{"formula": "TlAl(CO3)2", "sg": "R-3", "xc": "r2SCAN shifted to the HSE06 gap", "refractive index perpendicular to the c axis at 589 nm": 1.85, "index of refraction along c at a wavelength of 589 nm": 1.69}
{"formula": "Tl2TaBr4Cl2", "sg": "C2/m", "xc": "r2SCAN+rVV10 shifted to the HSE06 gap", "index of refraction at 589 nm for light polarized 8° from the c-axis": 2.10, "refractive index n for 589 nm light polarised nearly normal to the b–c plane": 2.27, "refractive index along the b axis at 589 nm": 2.35}
{"formula": "Li2PbNpO6", "sg": "R3", "xc": "r2SCAN shifted to the HSE06 gap", "refractive index perpendicular to the c axis at 589 nm": 2.24, "index of refraction along c at a wavelength of 589 nm": 2.25}
{"formula": "C7H7ClCuN", "sg": "P21/c", "xc": "r2SCAN+rVV10 shifted to the HSE06 gap", "index of refraction along c at a wavelength of 589 nm": 1.84, "refractive index along the b axis at 589 nm": 1.91, "RI (589 nm, ⊥ bc plane)": 2.10}
{"formula": "Rb2SrCuF6", "sg": "I4/mmm", "xc": "r2SCAN shifted to the HSE06 gap", "refractive index perpendicular to the c axis at 589 nm": 1.44, "index of refraction along c at a wavelength of 589 nm": 1.45}
{"formula": "Ag3AuIn3O8", "sg": "P-1", "xc": "r2SCAN shifted to the HSE06 gap", "index of refraction at 589 nm for light polarized 56° from the c-axis": 2.13, "index of refraction at 25° to the b-axis for a wavelength of 589 nm": 2.25, "refractive index n at 38° from [100] (λ = 589 nm)": 2.49}
{"formula": "C5H6N2OSe", "sg": "P21/c", "xc": "r2SCAN+rVV10 shifted to the HSE06 gap", "refractive index n at 41° from [100] (λ = 589 nm)": 1.66, "refractive index along the b axis at 589 nm": 2.16, "index of refraction at 589 nm for light polarized 40° from the c-axis": 2.23}
{"formula": "CuAuSeS3", "sg": "P21/m", "xc": "r2SCAN shifted to the HSE06 gap", "refractive index n at 45° from [100] (λ = 589 nm)": 3.72, "index of refraction at 589 nm for light polarized 38° from the c-axis": 4.82, "refractive index along the b axis at 589 nm": 5.14}
{"formula": "thallous hexafluorophosphate", "sg": "R-3m", "xc": "r2SCAN shifted to the HSE06 gap+SOC", "refractive index perpendicular to the c axis at 589 nm": 1.54, "index of refraction along c at a wavelength of 589 nm": 1.55}
{"formula": "Sr2InO3Br", "sg": "P4/nmm", "xc": "r2SCAN+rVV10 shifted to the HSE06 gap", "refractive index perpendicular to the c axis at 589 nm": 1.93, "index of refraction along c at a wavelength of 589 nm": 1.95}
{"formula": "C5H6O7U", "sg": "P21", "xc": "r2SCAN+rVV10 shifted to the HSE06 gap", "refractive index n at 25° from [100] (λ = 589 nm)": 1.66, "refractive index along the b axis at 589 nm": 1.70, "index of refraction at 589 nm for light polarized 40° from the c-axis": 1.78}
{"formula": "C9H9Br3N2O3", "sg": "P-1", "xc": "r2SCAN+rVV10 shifted to the HSE06 gap", "index of refraction at 589 nm for light polarized 47° from the c-axis": 1.56, "index of refraction at 33° to the b-axis for a wavelength of 589 nm": 1.89, "refractive index n at 49° from [100] (λ = 589 nm)": 1.96}
{"formula": "Li2CrP2O7", "sg": "P21", "xc": "r2SCAN+U shifted to the HSE06 gap", "n(589 nm) nearly ⊥ ab": 1.56, "refractive index along the b axis at 589 nm": 1.57, "refractive index n at 4° from [100] (λ = 589 nm)": 1.58}
{"formula": "MgAl2TeO6", "sg": "C2/c", "xc": "r2SCAN shifted to the HSE06 gap", "refractive index along the b axis at 589 nm": 1.89, "refractive index n at 3° from [100] (λ = 589 nm)": 1.96, "n(589 nm) nearly ⊥ ab": 1.99}
{"formula": "Li5HF4", "sg": "R-3m", "xc": "r2SCAN shifted to the HSE06 gap", "refractive index perpendicular to the c axis at 589 nm": 1.50, "index of refraction along c at a wavelength of 589 nm": 1.47}
{"formula": "Ca6NiN5", "sg": "P63/mcm", "xc": "r2SCAN shifted to the HSE06 gap", "refractive index perpendicular to the c axis at 589 nm": 3.03, "index of refraction along c at a wavelength of 589 nm": 2.39}